DFT results

gaseous Ru(CO)4(N2)⁻ (doublet, in loosely held pieces, anion of: tetracarbonyl(dinitrogen)ruthenium) was studied in ωB97X-D3(BJ), where its minimum interatomic separation between Ru and C equals 1.857 Å.

Within ωB97X-D3(BJ), gaseous Ru(CO)4(CNMe)⁺ (doublet, cation of: tetracarbonyl(methyl isocyanide)ruthenium) is found to have a min. Ru-C distance (centre to ligand) of 1.970 Å, a longest centre–ligand distance r_max(Ru–C) of 2.043 Å, a smallest ∠(C–Ru–C) of 89 degrees and a maximum C–Ru–C valence angle of 170 degrees.

Within PBE0-D3(BJ), gaseous Ru(C6H6)(chd) (chd: 1,3-cyclohexadiene) is found to have a d_min(Ru-C), central atom to ligand of 2.120 Å, a maximum centre–ligand Ru–C bond distance of 2.226 Å, an IAO atomic charge at the Ru center of 0.58 e and a net Bader charge on the Ru center of 0.62 e.

Within ωB97X-D3(BJ), gaseous Ru(C4H6)(CO)2 (name: (butadiene)dicarbonylruthenium) is found to have a min. Ru-C distance (centre to ligand) of 1.892 Å, a longest centre–ligand distance r_max(Ru–C) of 2.209 Å, an angle between two Ru–C bonds of 96 degrees, a smallest C-Ru-C4H6 angle of 124 degrees and a largest C-Ru-C4H6 angle of 125 degrees.

gaseous RuCpH⁺ (doublet, cation of: (cyclopentadienyl)hydridoruthenium) was studied in ωB97X-D3(BJ), where its min. Ru-C distance (centre to ligand) equals 2.094 Å, its longest centre–ligand distance r_max(Ru–C) equals 2.291 Å, its central atom–ligand distance d(Ru–H) equals 1.586 Å and its Cp–Ru–H bond angle equals 112 degrees.

gaseous RuCpEt(CO)2 (name: dicarbonyl(cyclopentadienyl)(ethyl)ruthenium) was studied in ωB97X-D3(BJ), where its min. Ru-C distance (centre to ligand) equals 1.862 Å, its longest centre–ligand distance r_max(Ru–C) equals 2.262 Å, its smallest ∠(C–Ru–C) equals 87 degrees, its maximum C–Ru–C valence angle equals 92 degrees, its smallest C–Ru–Cp bond angle equals 120 degrees and its largest C–Ru–Cp(centroid) angle equals 130 degrees.

Within PBE0-D3(BJ), gaseous Ru(CO)4(OH2) is found to have a d_min(Ru-C), central atom to ligand of 1.844 Å, a maximum centre–ligand Ru–C bond distance of 1.946 Å, a coordination bond length Ru-O, central atom to ligand of 2.241 Å, an IAO atomic charge at the Ru center of 0.52 e and a net Bader charge on the Ru center of 0.74 e.

Within ωB97X-D3(BJ), gaseous Ru(CO)3(N2)⁺ (doublet, cation of: tricarbonyl(dinitrogen)ruthenium) is found to have a min. Ru-C distance (centre to ligand) of 1.921 Å, a longest centre–ligand distance r_max(Ru–C) of 2.003 Å, a central atom–ligand distance d(Ru–N) of 2.117 Å, a smallest ∠(C–Ru–C) of 89 degrees, a maximum C–Ru–C valence angle of 178 degrees and a minimum C-Ru-N angle of 91 degrees.

gaseous RuCpMe(CO) (name: carbonyl(cyclopentadienyl)(methyl)ruthenium) was studied in ωB97X-D3(BJ), where its min. Ru-C distance (centre to ligand) equals 1.876 Å, its longest centre–ligand distance r_max(Ru–C) equals 2.262 Å, its angle between two Ru–C bonds equals 92 degrees, its smallest C–Ru–Cp bond angle equals 127 degrees and its largest C–Ru–Cp(centroid) angle equals 131 degrees.

gaseous Ru(EtCp)(CO)⁻ (triplet, anion of: carbonyl(ethylcyclopentadienyl)ruthenium) was studied in ωB97X-D3(BJ), where its min. Ru-C distance (centre to ligand) equals 1.816 Å, its longest centre–ligand distance r_max(Ru–C) equals 2.330 Å and its C-Ru-EtCp angle equals 136 degrees.

gaseous Ru(iPrCp)2 was studied in PBE0-D3(BJ), where its d_min(Ru-C), central atom to ligand equals 2.168 Å, its maximum centre–ligand Ru–C bond distance equals 2.174 Å, its IAO atomic charge at the Ru center equals 0.58 e and its net Bader charge on the Ru center equals 0.61 e.

Within ωB97X-D3(BJ), gaseous RuCp(dmpd) (name: (cyclopentadienyl)(2,4-dimethylpentadienyl)ruthenium) is found to have a min. Ru-C distance (centre to ligand) of 2.135 Å, a longest centre–ligand distance r_max(Ru–C) of 2.237 Å and a Cp-Ru-dmpd angle of 174 degrees.

gaseous Ru(CO)2(PMe3)⁺ (doublet, cation of: dicarbonyl(trimethylphosphine)ruthenium) was studied in ωB97X-D3(BJ), where its min. Ru-C distance (centre to ligand) equals 1.835 Å, its longest centre–ligand distance r_max(Ru–C) equals 2.005 Å, its r(Ru-P) equals 2.362 Å, its angle between two Ru–C bonds equals 92 degrees, its minimum C-Ru-P angle equals 88 degrees and its maximum C–Ru–P valence angle equals 180 degrees.

Within ωB97X-D3(BJ), gaseous Ru(EtCp)Me(CO)2⁺ (doublet, cation of: dicarbonyl(ethylcyclopentadienyl)(methyl)ruthenium) is found to have a min. Ru-C distance (centre to ligand) of 1.941 Å, a longest centre–ligand distance r_max(Ru–C) of 2.296 Å, a smallest ∠(C–Ru–C) of 81 degrees, a maximum C–Ru–C valence angle of 100 degrees, a smallest C-Ru-EtCp angle of 112 degrees and a largest C-Ru-EtCp angle of 130 degrees.

Within ωB97X-D3(BJ), gaseous RuCp(allyl)⁺ (doublet, cation of: (allyl)(cyclopentadienyl)ruthenium) is found to have a min. Ru-C distance (centre to ligand) of 2.087 Å, a longest centre–ligand distance r_max(Ru–C) of 2.251 Å and a Cp-Ru-allyl angle of 139 degrees.

gaseous Ru(allyl)I(CO)3⁺ (doublet, cation of: (allyl)tricarbonyliodoruthenium) was studied in ωB97X-D3(BJ), where its min. Ru-C distance (centre to ligand) equals 1.965 Å, its longest centre–ligand distance r_max(Ru–C) equals 2.273 Å, its r(Ru-I) equals 2.562 Å, its smallest ∠(C–Ru–C) equals 90 degrees, its maximum C–Ru–C valence angle equals 173 degrees and its minimum C-Ru-I angle equals 86 degrees.

Within ωB97X-D3(BJ), gaseous Ru(allyl)Cl(CO) (name: (allyl)(carbonyl)chlororuthenium) is found to have a min. Ru-C distance (centre to ligand) of 1.788 Å, a longest centre–ligand distance r_max(Ru–C) of 2.138 Å, a r(Ru-Cl) of 2.257 Å, a C-Ru-Cl bond angle of 104 degrees, a C-Ru-allyl angle of 95 degrees and a Cl-Ru-allyl angle of 160 degrees.

gaseous Ru(allyl)Cl(CO)3⁺ (doublet, cation of: (allyl)tricarbonylchlororuthenium) was studied in ωB97X-D3(BJ), where its min. Ru-C distance (centre to ligand) equals 1.987 Å, its longest centre–ligand distance r_max(Ru–C) equals 2.275 Å, its r(Ru-Cl) equals 2.268 Å, its smallest ∠(C–Ru–C) equals 91 degrees, its maximum C–Ru–C valence angle equals 171 degrees and its minimum C-Ru-Cl angle equals 85 degrees.

Within ωB97X-D3(BJ), gaseous Ru(allyl)Br(CO)3 (name: (allyl)bromotricarbonylruthenium) is found to have a min. Ru-C distance (centre to ligand) of 1.883 Å, a longest centre–ligand distance r_max(Ru–C) of 2.227 Å, a r(Ru-Br) of 2.558 Å, a minimum Br-Ru-C angle of 83 degrees, a maximum Br–Ru–C valence angle of 175 degrees and a Br-Ru-allyl angle of 91 degrees.

gaseous Ru(dmbd)(CO)2⁺ (doublet, cation of: dicarbonyl(2,3-dimethylbutadiene)ruthenium) was studied in ωB97X-D3(BJ), where its min. Ru-C distance (centre to ligand) equals 1.956 Å, its longest centre–ligand distance r_max(Ru–C) equals 2.254 Å, its angle between two Ru–C bonds equals 94 degrees and its C-Ru-dmbd angle equals 133 degrees.

Within ωB97X-D3(BJ), gaseous Ru(MeCp)(NH2)⁻ (doublet, anion of: amido(methylcyclopentadienyl)ruthenium) is found to have a min. Ru-C distance (centre to ligand) of 2.125 Å, a longest centre–ligand distance r_max(Ru–C) of 2.223 Å, a r(Ru-N) of 1.974 Å and a MeCp-Ru-N angle of 154 degrees.

Within ωB97X-D3(BJ), gaseous Ru(CO)4(CNMe) (name: tetracarbonyl(methyl isocyanide)ruthenium) is found to have a min. Ru-C distance (centre to ligand) of 1.930 Å, a longest centre–ligand distance r_max(Ru–C) of 2.008 Å, a smallest ∠(C–Ru–C) of 89 degrees and a maximum C–Ru–C valence angle of 180 degrees.

Within ωB97X-D3(BJ), gaseous RuCpCl(CO)2⁺ (doublet, cation of: dicarbonylchloro(cyclopentadienyl)ruthenium) is found to have a min. Ru-C distance (centre to ligand) of 1.952 Å, a longest centre–ligand distance r_max(Ru–C) of 2.243 Å, a r(Ru-Cl) of 2.247 Å, an angle between two Ru–C bonds of 87 degrees, a minimum C-Ru-Cl angle of 92 degrees and a maximum C–Ru–Cl valence angle of 93 degrees.

Within ωB97X-D3(BJ), gaseous Ru(dmpd)2⁻ (doublet, rearranged, anion of: bis(2,4-dimethylpentadienyl)ruthenium) (remark: the ion is at best metastable) is found to have a minimum interatomic separation between Ru and C of 2.070 Å.

gaseous Ru(allyl)Cl(CO)2⁺ (doublet, cation of: (allyl)dicarbonylchlororuthenium) was studied in ωB97X-D3(BJ), where its min. Ru-C distance (centre to ligand) equals 1.838 Å, its longest centre–ligand distance r_max(Ru–C) equals 2.232 Å, its r(Ru-Cl) equals 2.211 Å, its angle between two Ru–C bonds equals 91 degrees, its minimum C-Ru-Cl angle equals 95 degrees and its maximum C–Ru–Cl valence angle equals 105 degrees.

Within ωB97X-D3(BJ), gaseous Ru(CO)3(py) (name: tricarbonyl(pyridine)ruthenium) is found to have a min. Ru-C distance (centre to ligand) of 1.862 Å, a longest centre–ligand distance r_max(Ru–C) of 1.906 Å, a r(Ru-N) of 2.158 Å, a smallest ∠(C–Ru–C) of 89 degrees, a maximum C–Ru–C valence angle of 138 degrees and a minimum C-Ru-N angle of 92 degrees.

gaseous Ru(MeCp)⁻ (triplet, anion of: (methylcyclopentadienyl)ruthenium) was studied in ωB97X-D3(BJ) (remark: a ground state's spin is unsure), where its min. Ru-C distance (centre to ligand) equals 2.098 Å and its longest centre–ligand distance r_max(Ru–C) equals 2.181 Å.

Within ωB97X-D3(BJ), gaseous Ru(EtCp)Me(CO)⁻ (doublet, anion of: carbonyl(ethylcyclopentadienyl)(methyl)ruthenium) is found to have a min. Ru-C distance (centre to ligand) of 1.812 Å, a longest centre–ligand distance r_max(Ru–C) of 2.305 Å, an angle between two Ru–C bonds of 93 degrees, a smallest C-Ru-EtCp angle of 129 degrees and a largest C-Ru-EtCp angle of 136 degrees.

Within PBE0-D3(BJ), gaseous Ru(C5Me5)2 is found to have a d_min(Ru-C), central atom to ligand of 2.168 Å, a maximum centre–ligand Ru–C bond distance of 2.171 Å, an IAO atomic charge at the Ru center of 0.54 e and a net Bader charge on the Ru center of 0.59 e.

Within ωB97X-D3(BJ), gaseous Ru(chd)(CO)⁻ (doublet, anion of: carbonyl(1,3-cyclohexadiene)ruthenium) is found to have a min. Ru-C distance (centre to ligand) of 1.832 Å, a longest centre–ligand distance r_max(Ru–C) of 2.172 Å and a C-Ru-chd angle of 132 degrees.

Within ωB97X-D3(BJ), gaseous Ru(C2H4)(CO)4 (name: tetracarbonyl(ethylene)ruthenium) is found to have a min. Ru-C distance (centre to ligand) of 1.942 Å, a longest centre–ligand distance r_max(Ru–C) of 2.193 Å, a smallest ∠(C–Ru–C) of 92 degrees, a maximum C–Ru–C valence angle of 173 degrees, a smallest C-Ru-C2H4 angle of 87 degrees and a largest C-Ru-C2H4 angle of 126 degrees.